Calculated properties

unsupported 7-cation-layer slab model of the (0001) surface of α-Al2O3 (corundum, R-3c), Sc-doped, 1 Sc for Al per 78 Å² cell, dopants in the second cation plane, bare, 2 × 2 lateral supercell, indexing cell 4.8 × 4.8 × 13.0 Å | LDA on r2SCAN+rVV10 geometries (remark: not checked against measurements) | solution energy (taking up bixbyite Sc2O3 and giving off corundum): 0.817 eV per Sc | change on doping in the vacuum-level step (face near the dopants minus far face): -0.10 eV